Computed values

PET-OMat-S (machine-learned potential) gives Br$_2$HK in R-3m, no. 166 (-3.6% uniaxial strain along [1-100]) (remark: without LO-TO splitting) a highest zone-center phonon frequency of 890 cm⁻¹.